Calculated properties

| formula | symmetry | system | theory | remark | result |
|---|---|---|---|---|---|
| BaPtTe | P63/mmc | (11-20) surface, 9.2 Å film | DFT (LDA) | - | calculated VBM–CBM gap 0.0 eV |
| Na2ThF6 | P321 | (10-10) surface, 5.2 Å film | OFR2 | - | electron affinity 1.1 eV |
| yttrium iron nickel telluride (Y$_{10}$FeNiTe$_{8}$) | P4/m | - | MACE-MPA-0 (machine-learned potential) | - | elastic-constant Debye temperature T$_{D}$ 243.0 K |
| (001)-oriented In$_{5}$As$_{3}$Sb$_{2}$ surface | C2/m | 13.1-Å-thick slab | DFT-HSE06 | - | electronic DOS in a window of about ±0.2 eV centered on the Fermi energy 0.318 states/eV per atom |
| rhombohedral perovskite LaCrO3 | - | - | DFT-PBEsol | not the ground state | net spin moment 0.6 μB per atom |
| barium niobium oxide (BaNb$_{7}$O$_{9}$) | P4/mmm | C-on-O substitution (C$_{\mathrm{O}}$) (site 1 of 4), substituted fraction x = 1/18 | DFT-PBEsol | - | electronic DOS in a window of about ±0.4 eV centered on the Fermi energy 0.309 states/eV per atom |
| hafnium titanium boride (HfTiB$_{4}$) | I-4m2 | (100) slab, 4.8-Å-thick slab | SCAN | doubtful: it includes the strain energy of another functional's geometry | surface energy 3.9 J m⁻² |
| SrGaAlSe4(100) | P4/nbm, tetragonal | slab thickness = 3.8 Å | TASK | - | E$_{vac}$ − E$_{VBM}$ 6.1 eV |
| tin silicide (SnSi$_{11}$) | P31m | neutral Si self-interstitial (Si$_{\mathrm{i}}$), supercell of 36 atoms | DFT-r2SCAN | - | calculated largest energy gap near the Fermi level 0.329 eV; calculated E$_{LUMO}$ − E$_{HOMO}$ 0.000 eV |
| intermetallic AuCu$_{4}$Mg$_{4}$ | I4/mmm | - | r²SCAN+SOC | doubtful: it includes the strain energy of another functional's geometry | formation energy -0.1 eV atom⁻¹ |
| intermetallic Rh$_{3}$Ni | I4/mmm | - | DFT-r2SCAN | doubtful | compression modulus 256 GPa |
| intermetallic InGa$_{4}$Al | C2/m | - | DFT (LDA) | doubtful | electronic DOS in a window of about ±0.2 eV centered on the Fermi energy 0.393 states/eV per atom |
| Ca3Mg2Al7 | C2/m | (100) surface, 4.6 Å film | HSE03 | doubtful: it includes the strain energy of another functional's geometry | surface energy 0.8 J m⁻² |
| intermetallic ScCr$_{5}$ | C2/m | - | DFT-HSE06 | - | electronic DOS in a window of about ±0.4 eV centered on the Fermi energy 0.660 states/eV per atom |
| aluminum silicide (Al$_{8}$Si) | I4/mmm | (101) slab, 10.8-Å-thick slab | DFT-HSE06 | doubtful: it includes the strain energy of another functional's geometry | surface energy 1.0 J m⁻² |
| intermetallic CaMg$_{14}$Hf | P4/mmm | neutral Mg-site vacancy (V$_{\mathrm{Mg}}$) (site 2 of 5), 32-atom cell, μ$_{i}$ = μ$_{i}$(pure element) | LAK | doubtful: it includes the strain energy of another functional's geometry | formation energy E$_{f}$ 1.0 eV |
| YPdBC | - | (100) film, ca. 9 Å thick, in the ordered crystal's own setting | DFT-HSE06 | - | calculated VBM–CBM gap 0.0 eV |
| scandium iron carbide (ScFeC$_{2}$) | P4/nmm | (100) slab, 6.6-Å-thick slab | DFT-HSE06 | doubtful: it includes the strain energy of another functional's geometry | surface energy 1.6 J m⁻² |
| Sr2TaN3 | C2/c | Se substituting for N (site 1 of 4), 1 in 12 | DFT-HSE06 | - | length of lattice vector a 6.158 Å; b-axis lattice constant 11.24 Å; lattice parameter c 13.17 Å; mean dopant–neighbour distance over the 2 closest atoms 2.579 Å; ΔV$_{atom}$/V$_{atom}$ 6.794 % |
| PtZn7 | Fm-3m | neutral C interstitial, 32-atom cell, Zn-rich | DFT-HSE06 | doubtful: it includes the strain energy of another functional's geometry | formation energy E$_{f}$ 3.4 eV |
| Sn3Ge3Se4Te2 | Cm | - | MS2 | doubtful: it includes the strain energy of another functional's geometry | formation energy -0.2 eV atom⁻¹ |
| TiW7 | P-4m2 | Nb substituting for Ti, 1 in 4 | DFT-r2SCAN | - | length of lattice vector a 5.069 Å; lattice parameter c 5.033 Å; mean dopant–neighbour distance over the 14 closest atoms 2.949 Å; ΔV$_{atom}$/V$_{atom}$ 0.399 % |
| RbMgSbBr$_{6}$ | P312 | - | DFT-PBEsol | - | C$_{33}$ 11.47 GPa; C$_{44}$ 5.44 GPa; Voigt-Reuss-Hill Poisson ratio ν$_{VRH}$ 0.328; polycrystalline longitudinal sound velocity 2.324 km/s; transverse elastic wave velocity in the polycrystal 1.176 km/s; elastic-constant Debye temperature T$_{D}$ 118.5 K |
| sodium lead sulfide (Na$_{2}$Pb$_{2}$S$_{3}$) | C2/m | - | DFT (LDA) | - | electron effective mass m* 0.46 mₑ |
| Ga$_{6}$NP$_{3}$As$_{2}$ | P1 | Te-on-P substitution (Te$_{\mathrm{P}}$) (site 1 of 3), substituted fraction x = 1/6 | DFT-HSE06 | - | calculated E$_{LUMO}$ − E$_{HOMO}$ 0.000 eV |
| intermetallic Co$_{4}$Pd | R-3m | - | MEAM (force field) | - | compression modulus 218 GPa |
| intermetallic Ni$_{8}$InSn$_{2}$ | Immm | neutral Ni-site vacancy (V$_{\mathrm{Ni}}$) (11-fold site), 33-atom cell, μ$_{i}$ = μ$_{i}$(pure element) | DFT-PBEsol | - | formation energy E$_{f}$ 0.9 eV |
| WMoCu2Al8 | P312 | neutral B interstitial, 36-atom cell, from the pure elements | DFT-r2SCAN | - | formation energy E$_{f}$ 0.4 eV |
| (010)-oriented CuGe$_{2}$As$_{3}$ surface | Imm2 | 11.8-Å-thick slab | DFT-PBEsol | - | electronic DOS in a window of about ±0.2 eV centered on the Fermi energy 0.187 states/eV per atom |
| (110)-oriented intermetallic V$_{2}$MoCr surface | P4/mmm | 8.4-Å-thick slab | BEEF-vdW | - | WF 4.8 eV |
| hafnium vanadium telluride (Hf$_{3}$VTe$_{8}$) | R-3m | sheet, layer count 2 | DFT (LDA) | - | WF 5.0 eV |
| potassium hafnium hydride (K$_{2}$HfH$_{6}$) | P-62m | - | DFT-PBEsol | - | elastic-constant Debye temperature T$_{D}$ 359.7 K |